First-principles data

CoCu₃Ga₆ (No. 156) by DFT-r2SCAN → mean Bader basin volume V_Bader of Co 12.9 Å³, mean Bader basin volume V_Bader of Cu 13.2 Å³, mean Bader basin volume V_Bader of Ga 15.2 Å³